Calculated properties

With RPBE, we obtain for Ni-substituting Mn at the [001] symmetric tilt Σ5 (210) grain boundary in CsCl-type NiAl (one solute atom per 0.73 nm²) (remark: not checked against measurements) a solute binding energy at the most stable site relative to a substitutional site in bulk NiAl, negative if bound of -0.32 eV.